First-principles data

Compound & Space group & Functional & Mean atomic volume [Å^3/atom] \\
\hline
Ba8Pd3Cu & R-3m & r2SCAN+rVV10 & 44.5 \\